First-principles data

Li4LaP2 (space group R-3m) by DFT-r2SCAN → surface energy of the most stable facet and termination 0.57 J m-2, work function ϕ of the energetically favoured termination of the easiest-to-form crystal face 1.98 eV
Ti8C2N3 (space group C2/m) by DFT-r2SCAN → surface energy of the most stable facet and termination 1.97 J m-2, work function ϕ of the energetically favoured termination of the easiest-to-form crystal face 3.61 eV
monoclinic BFeMn (space group C2/m) by DFT-r2SCAN → surface energy of the most stable facet and termination 2.31 J m-2, work function ϕ of the energetically favoured termination of the easiest-to-form crystal face 3.92 eV
orthorhombic AlFeY (space group Imma) by DFT-r2SCAN → surface energy of the most stable facet and termination 1.03 J m-2, work function ϕ of the energetically favoured termination of the easiest-to-form crystal face 3.13 eV
Ti3SnC (space group Cmcm) by DFT-r2SCAN → surface energy of the most stable facet and termination 1.48 J m-2
monoclinic NaP2Tc3 (space group C2/m) by DFT-r2SCAN → surface energy of the most stable facet and termination 0.16 J m-2, work function ϕ of the energetically favoured termination of the easiest-to-form crystal face 2.33 eV
orthorhombic InSn3Y2 (space group Amm2) by r²SCAN+rVV10 → surface energy of the most stable facet and termination 0.98 J m-2, work function ϕ of the energetically favoured termination of the easiest-to-form crystal face 4.13 eV
hexagonal CGaHfNb (space group P63mc) by DFT-r2SCAN → surface energy of the most stable facet and termination 1.99 J m-2, work function ϕ of the energetically favoured termination of the easiest-to-form crystal face 3.99 eV